## RuRh2CoAl4 (space group C2/m)
SG4 results
V/N: 12.7 Å^3/atom

## Ir3Co (space group R-3m), (11-20) facet, 4.0 Å film
r2SCAN results
remark: doubtful
workfunction: 4.76 eV

## Ir4Sb4SeS3 (space group R3)
PBEsol results
V/N: 18.6 Å^3/atom

## HfTaNb4N6 (space group P-6m2)
optB88-vdW results
remark: doubtful: it includes the strain energy of another functional's geometry
ΔH_f: -1.42 eV per atom

## TaWReS6 (space group Cm), nanosheet, 2 layers
vdW-DF2 results
cleavage energy: 0.31 J/m^2

## Mg2Ni3In3 (space group P63/mcm), neutral Ni-on-Mg antisite, 32-atom cell, from the pure elements
HSE06 results
remark: doubtful: it includes the strain energy of another functional's geometry
ΔE_f: 0.93 eV

## MgLaAu4Zn2 (space group R-3m)
vdW-DF-cx results
DOS within ~0.2 eV of E_F: 0.431 states/eV per atom

## CoPt5 (space group P4/mmm), (1 1 0) facet, 7.7 Å film
LDA results
total magnetic moment per atom: 0.46 μ_B/atom

## Y2RhNiAl, (100) film, about 8 Å thick (on the ordered crystal's own axes), with Ga for the outermost Al
PBEsol results
workfunction: 3.53 eV

## GeSe2 (space group Fdd2), Re atom occupying a Ge lattice site (Re_Ge) (site 1 of 2), 1 in 12
r2SCAN+rVV10 results
total magnetization of the cell: 1 μB
largest single-site spin moment (m_max): 0.607 μB

## BaAg2HfSe4 (space group I222), (1 0 0) facet, 10.0 Å film
LDA results
calculated electronic band gap: 0.55 eV

## CoPt (space group P4/nmm), (001) surface, 14.4 Å film
HSE06 results
calculated electronic band gap: 0.00 eV
observed: bulk CoPt (P4/mmm): band gap = 0 eV (metallic, no gap)